{"compound": "beta-Si3N4 (0001) (clean surface)", "system": "Cl atom (in Cl3Si; bonded to Si; one of 3 alike) of the adsorbed product of the step SiCl3* → SiCl2* + Cl* (earlier: Si2Cl6 dissociates at its bond to SiCl3; SiCl3 = trichlorosilyl), coverage 0.67 per nm²", "method": "PBEsol ΔSCF on r2SCAN+rVV10 geometries", "remark": "its lab check passed, but had no case like this; the surface is metastable, as it has a lower form; the product may have lower forms", "binding energy E_b of the chlorine 2p3/2 level with respect to the vacuum level of the surface without adsorbates (calibrated to one measured line) [eV]": 204.59}
{"compound": "antipolar orthorhombic Pbca ZrO2 with cation fractions of 3.12% calcium and 6.25% niobium", "system": "stress-free, one quasi-random Zr29Nb2CaO64 cell", "method": "r2SCAN+rVV10", "mean atomic charge of Nb from Bader analysis [e]": 2.88, "mean atomic charge of Zr from Bader analysis [e]": 2.69, "mean atomic charge of Ca from Bader analysis [e]": 1.58, "mean atomic charge of O from Bader analysis [e]": -1.33}
{"compound": "As-substituted Si3Ge (P-4m2, 0.521% of Si atoms replaced, dopant density 1.9×10²⁰ cm⁻³)", "system": "ordered alloy, periodic array of neutral dopants, site beside 2 Si and 2 Ge, at the undoped r2SCAN lattice, site symmetry mm2, no spin-orbit coupling", "method": "LAK on r2SCAN geometries", "remark": "not checked against measurements; another form is close in energy, and other methods may prefer it; the sampled k-points may miss some valleys", "E_F − E_C [eV]": 0.194}
{"compound": "amorphous In-Ga-Zn oxide (In:Ga:Zn = 2:3:1)", "system": "O atom (bonded to 4 In; 2.39 Å from the defect) at interstitial H (charge -1; as H on metal; nearest metals In at 1.9 Å, In at 2.0 Å, Ga at 2.7 Å, In at 3.1 Å and Zn at 3.2 Å)", "method": "LAK on r2SCAN geometries", "remark": "such values missed their lab check; a learned potential made the glass; usually not the lowest form at this charge; includes a lasting rearrangement of the glass", "¹⁷O quadrupole coupling constant (C_Q) [MHz]": -1.83}
{"compound": "Sr-doped tetragonal (P42/nmc) HfO2 with Sr on 6.25% of cation sites and compensating vacancies on 3.12% of O sites", "system": "clamped to the polar phase's (111) plane at -2% biaxial strain, in its own lowest orientation, one quasi-random Hf30Sr2O62 cell", "method": "r2SCAN", "remark": "the same calculation in r2SCAN+rVV10 missed its lab check; the tetragonal cell is distorted, and is tetragonal only on average", "ΔE relative to the polar Pca2_1 film [meV per formula unit]": -32.7}
{"compound": "α-quartz SiO2(10-10) (7.6 vicinal silanols nm⁻²)", "system": "loss peak (mostly the O-H stretch of weakly hydrogen-bonded OH bonded to Si) in the infrared difference spectrum (after less before, reacting groups only, field normal to the surface, 20 cm-1 line width) of the step O-H* + HfCl4 → O-HfCl3* + HCl, 1.3 nm² cell", "method": "r2SCAN+rVV10", "remark": "not checked against measurements; the product may have lower forms", "lost infrared intensity, normalised to one cell and quoted for a single line of matching height [km/mol]": 27}
{"compound": "Ga-Zn-O in the amorphous phase (Ga:Zn at. ratio 1:5)", "system": "Ga atom (bonded to 4 O; 3.71 Å from the defect) at an O vacancy with one H 2.3 Å away (charge -1; as H on metal; the missing O was bonded to 2 Ga and 1 Zn; the metals nearest to the vacant site are Ga at 1.6 Å, Ga at 1.8 Å, Zn at 2.5 Å, Zn at 2.9 Å and Zn at 3.3 Å)", "method": "r2SCAN", "remark": "not checked against measurements; a learned potential made the glass; metals trap two of the electrons, and in HSE06 such forms are almost never as stable as charge +1; without the cell's charged background, about 0.2 eV higher per unit of positive charge; with the core hole its sign may differ", "initial-state Ga 1s core-level binding energy shift relative to the Ga average in the defect-free film [eV]": -0.26, "ΔE_B(Ga 1s, initial state) with respect to the same site in the defect-free cell [eV]": 0.00}
{"compound": "amorphous In-Ga-Zn-O (In:Ga:Zn = 1:1:2)", "system": "O atom (bonded to 1 In and 2 Ga; 2.63 Å from the defect) at an O vacancy with one H 2.1 Å away (charge -1; as H on metal; the missing O was bonded to 2 Ga and 1 Zn; the metals nearest to the vacant site are Ga at 1.4 Å, Ga at 1.4 Å, Zn at 2.1 Å, In at 3.1 Å and Zn at 3.1 Å)", "method": "r2SCAN", "remark": "not checked against measurements; a learned potential made the glass; metals trap two of the electrons, and in HSE06 such forms are almost never as stable as charge +1; without the cell's charged background, about 0.2 eV higher per unit of positive charge; with the core hole its sign may differ", "initial-state O 1s core-level binding energy shift relative to the O average in the defect-free film [eV]": 0.15, "ΔE_B(O 1s, initial state) with respect to the same site in the defect-free cell [eV]": 0.23}
{"compound": "amorphous In-Ga-Zn oxide (In:Ga:Zn = 5:1:3)", "system": "O atom (neighbours In at 2.06 Å (which has 4 O), In at 2.21 Å (6 O), In at 2.24 Å (5 O), In at 2.25 Å (6 O); 2.52 Å from the defect) at an O vacancy (charge +2; the missing O was bonded to 3 In and 1 Zn; nearest metals Zn at 2.2 Å, In at 2.4 Å, In at 2.5 Å, In at 2.6 Å and In at 3.0 Å)", "method": "r2SCAN", "remark": "not checked against measurements; a learned potential made the glass; without the cell's charged background, about 0.2 eV higher per unit of positive charge; with the core hole its sign may differ", "initial-state O 1s core-level binding energy shift relative to the O average in the defect-free film [eV]": 0.40, "ΔE_B(O 1s, initial state) with respect to the same site in the defect-free cell [eV]": 0.54}
{"compound": "polar orthorhombic (Pca21) ZrO2 with Sc on 3.12% of the cation sites and H on 1.56% of the anion sites", "system": "stress-free, one quasi-random Zr31ScO63H cell, uniform polarization reversal through the tetragonal structure", "method": "r2SCAN", "remark": "the same calculation in r2SCAN+rVV10 missed its lab check; real films switch at far lower fields", "intrinsic switching field from the maximum slope of the energy path, forward [MV/cm]": 10.4, "intrinsic coercive field from the maximum slope of the switching path, backward [MV/cm]": 9.7}
{"compound": "single In_N substitution 4.8 Å below the N-terminated (10-11) surface of ε-TaN", "method": "rev-vdW-DF2", "remark": "metastable, as a structure with a displaced host atom lies over 1 eV lower", "vertical offset of In above the highest atoms of the clean substrate [Å]": -4.66, "displacement Δr of In from its nominal lattice site [Å]": 0.51, "nearest In–Ta separation [Å]": 2.39, "nearest In–N separation [Å]": 2.72, "AIM atomic charge q_In [e]": -0.60, "maximum host-atom displacement [Å]": 0.68}
{"compound": "Al0.75Sc0.25N:Zn,Zr (2.08 and 2.08 cat%, respectively), layered hexagonal structure with the layers fixed flat", "system": "stress-free, one quasi-random Al34Sc12ZrZnN48 cell", "method": "r2SCAN+rVV10", "remark": "not checked against measurements", "energy above the wurtzite phase [meV per formula unit]": 112.3}
{"compound": "HfSiO4", "space_group": "I41/amd", "system": "La on Hf's site next to La on Hf's site, charge -1, spin 1/2, about C2h symmetry", "method": "HSE06", "total net spin on hafnium atoms [electrons]": -0.01, "total net spin on lanthanum atoms [electrons]": 0.02, "total net spin on oxygen atoms [electrons]": 1.01, "total net spin on silicon atoms [electrons]": -0.02}
{"compound": "clean W(110) surface", "system": "I atom (bonded to C, and to 2 W of the surface) of intact adsorbed EtI, coverage 0.88 per nm²", "method": "r2SCAN ΔSCF on r2SCAN+rVV10 geometries", "remark": "not checked against measurements; at best metastable, as a reacted form is lower", "core-level I 3d5/2 binding-energy shift (relative to I bonded to C in gaseous EtI, after adding the adsorbate-free surface's work function) [eV]": -0.61, "initial-state part of the I 3d5/2 shift (relative to I bonded to C in gaseous EtI, after adding the adsorbate-free surface's work function) [eV]": 2.63, "final-state (screening) part of the I 3d5/2 shift (relative to I bonded to C in gaseous EtI, after adding the adsorbate-free surface's work function) [eV]": -3.24}
{"compound": "GaN(0001) at 3 F per 4 top-layer Ga, in which 1.9 N atoms per nm² have each been replaced by 3 F", "system": "1.05 nm² cell", "method": "HSE06//r2SCAN+rVV10", "remark": "the polar slab has an unscreened field", "highest occupied state of the slab's upper half relative to the vacuum level [eV]": -8.77, "CBM of the slab's upper half vs. vacuum [eV]": -4.69}
{"compound": "Ru", "space_group": "P6_3/mmc", "system": "suspended (11-20)-oriented film, 0.68 nm in thickness,, 5 atomic layers, with 5 O atoms/nm² adsorbed in an ordered layer on the top face, 300 K, current along [0001]", "method": "RPBE on rescaled r2SCAN geometries", "remark": "not checked against measurements; functionals differ widely on its moments", "ballistic conductance per width G/W at -0.2 eV relative to the Fermi level [G₀/nm]": 7.33, "ballistic conductance per width G/W at -0.1 eV relative to the Fermi level [G₀/nm]": 7.50, "ballistic conductance per width G/W at +0.1 eV relative to the Fermi level [G₀/nm]": 8.25, "ballistic conductance per width G/W at +0.2 eV relative to the Fermi level [G₀/nm]": 8.10}
{"compound": "the reaction Cu(P(CH3)3)(acac)* + H* → Cu(P(CH3)3)* + Hacac* on Al/Cu-terminated θ-CuAl2(101)", "system": "Hacac: acetylacetone (enol), acac: acetylacetonate", "method": "rev-vdW-DF2", "remark": "this method missed its lab check; only an estimate, as no saddle converged", "activation energy relative to the separately adsorbed reactants [eV]": 0.77}
{"compound": "MgF2 (110) surface", "system": "ligand transfer F* + In(CH3)3 → CH3* + InF(CH3)2, which hands CH3 to a top Mg atom (originally bonded to 5 F), 1.58 nm² cell", "method": "rev-vdW-DF2//r2SCAN+rVV10", "remark": "not checked against measurements; the ligand ends on another atom", "reaction energy from the separated reactants to the separated products [eV]": 1.63}
{"compound": "Nb atom inserted into amorphous Ti42Si8N50", "system": "relaxed from the largest voids, mean over sites", "method": "PBEsol on r2SCAN geometries", "remark": "not checked against measurements; a learned potential made the glass", "incorporation energy with respect to bulk Nb [eV]": -0.77}
{"compound": "InAl3P4", "space_group": "P-43m", "system": "interstitial Co, an ordered alloy", "method": "r2SCAN", "QTAIM charge of the Co atom with the defect in the +2 charge state [e]": 0.53, "QTAIM charge of the Co atom with the defect in the +1 charge state [e]": 0.34, "QTAIM charge of the Co atom with the defect in the 0 charge state [e]": -0.08, "QTAIM charge of the Co atom with the defect in the -1 charge state [e]": -0.30}
{"compound": "AlSb", "space_group": "F-43m", "system": "interstitial Na at the intrinsic stacking fault on (111), charge +1", "method": "HSE06 on r2SCAN geometries (VASP)", "remark": "not checked against measurements; uncertain by about 0.005 eV from the potential step across the fault", "minimum segregation energy over sites in the planar fault, for the side of the polar fault on which the defect has the lower energy, negative if bound to the fault [eV]": -0.295}
{"compound": "HfZrO4", "space_group": "Pc", "system": "rhodium atom occupying a hafnium lattice site (RhHf), net spin 0 μB at charge -1 and 1 μB at charge -2", "method": "HSE06", "remark": "such energies were too low in their lab check", "photon energy of vertical emission on electron capture at charge -1, if radiative [eV]": 0.53, "vertical optical transition energy for electron ionization at q = -2 [eV]": 3.44}
{"compound": "4H-SiC", "space_group": "P6_3mc", "system": "vacancy–phosphorus complex (VC–PC), on the quasi-cubic site of C and the quasi-cubic site of C, net spin 0 μB at charge +3 and 1 μB at charge +2", "method": "HSE06", "remark": "the pair isn't bound at some charges", "(+3/+2) CTL above the VBM [eV]": 0.91, "(+3/+2) CTL below the CBM [eV]": 2.23}
{"compound": "Ga-Zn-O in the amorphous phase (Ga:Zn at. ratio 2:1)", "system": "Zn atom (bonded to 4 O; to 5 O without the defect; 2.45 Å from the defect) at an O vacancy with one H 2.5 Å away (charge -1; as H on metal; the missing O was bonded to 2 Ga and 2 Zn; the metals nearest to the vacant site are Zn at 1.6 Å, Ga at 2.1 Å, Ga at 2.2 Å, Zn at 2.4 Å and Ga at 3.6 Å)", "method": "HSE06 on r2SCAN geometries", "remark": "such values missed their lab check; a learned potential made the glass; metals trap two of the electrons", "C_Q(⁶⁷Zn) [MHz]": -25.5}
{"compound": "N vacancy near the interface of Si3N4 on polar GaN surfaces", "system": "0.8 Å into the GaN from interface 2, the N face, (000-1), of GaN against Si3N4, at a site bonded to 3 Ga + 1 Si", "method": "HSE06", "remark": "one site in one model", "total spin magnetization in charge state -2 [μ_B]": 1, "shortest distance between neighboring atoms across the vacancy, Si-Ga, charge state -2 [Å]": 2.44, "maximum on-site spin moment from Hirshfeld partitioning, on Ga, charge state -2 [μ_B]": 0.21}
{"compound": "Zr single atom + V_Se(top) in free-standing GaSe monolayer", "system": "where it lands from above", "method": "r2SCAN+rVV10", "Bader effective charge of Zr, positive for electron loss [e]": 1.31, "Hirshfeld spin moment of Zr [μ_B]": 0.00, "total spin moment of the cell [μ_B]": 0.0, "d_min(Zr–Ga) [Å]": 2.62, "d_min(Zr–Se) [Å]": 2.77}
{"compound": "amorphous In-Ga oxide (In:Ga = 1:2)", "system": "Ga atom (bonded to 5 O; to 4 O without the defect; 3.46 Å from the defect) at interstitial H (charge +1; as a hydroxyl; nearest metals Ga at 2.3 Å, Ga at 2.7 Å, In at 2.7 Å, Ga at 2.8 Å and Ga at 2.9 Å)", "method": "r2SCAN", "remark": "such values missed their lab check; a learned potential made the glass; includes a lasting rearrangement of the glass", "C_Q (e²qQ/h) of ⁷¹Ga [MHz]": -11.7, "η (EFG)": 0.68}
{"compound": "amorphous Hf2Si2O5N2", "system": "one H2 molecule, at one cell's lowest site, centred 2.54 Å from the nearest atom of the undisturbed glass, closest contact H to N 2.41 Å, at rest", "method": "r2SCAN+rVV10", "remark": "a learned potential made the glass", "harmonic vibrational frequency of the guest's highest mode with the glass atoms frozen [cm^-1]": 4190, "2nd largest harmonic wavenumber of the guest species with the host immobilized [cm^-1]": 710, "harmonic vibrational frequency of the guest's 3rd highest mode with the glass atoms frozen [cm^-1]": 500, "rigid-host harmonic frequency ω of guest mode 4 (in descending order of frequency) [cm^-1]": 430, "rigid-host harmonic frequency ω of guest mode 5 (in descending order of frequency) [cm^-1]": 340, "rigid-host harmonic frequency ω of guest mode 6 (in descending order of frequency) [cm^-1]": 200}
{"compound": "the gas-phase insertion MoBr4 + SiF2 → Mo(SiBrF2)Br3", "method": "PW6B95-D3(BJ)//ωB97X-D3(BJ)", "remark": "the same calculation in ωB97M-V missed its lab check on activation energies; a lower saddle may exist", "enthalpy change from the isolated reactants to the transition state of step 2 of 2 on the S = 1 surface at 298 K [kJ/mol]": -71.4}
{"compound": "Si(100)-(2×1), with one H on each dimer atom", "system": "reaction Si-H* + B(OiPr)3 → Si-B(OiPr)2* + iPrOH (ligand exchange on a hydrogen-ended surface), 1.18 nm² cell", "method": "HSE06-D3(BJ)//r2SCAN+rVV10", "remark": "not checked against measurements", "forward barrier from the adsorbed state [eV]": 2.01, "energy of the activated complex with the isolated reactants taken as zero [eV]": 1.31, "reverse activation barrier E_a,r with respect to the adsorbed products [eV]": 0.68, "effective barrier with desorption included (largest climb from any state to a later one along the reaction path) [eV]": 2.01}
{"compound": "gaseous V(NEtMe)2", "system": "name: bis(ethylmethylamido)vanadium", "method": "binary-encounter-Bethe (BEB) theory on Hartree-Fock orbitals with an ωB97M-V threshold", "remark": "not checked against measurements", "total ionization cross section at an incident electron energy of 8 eV [Å²]": 0.100, "total ionization cross section at an incident electron energy of 10 eV [Å²]": 0.800}
{"compound": "In-Zn-O in the amorphous phase (In:Zn at. ratio 1:5)", "system": "O atom (bonded to 2 In and 2 Zn at 2.00 to 2.26 Å), defect-free, quenched sample 4", "method": "r2SCAN with semicore states", "remark": "such values missed their lab check; a learned potential made the glass", "¹⁷O quadrupole coupling constant (C_Q) [MHz]": -2.68}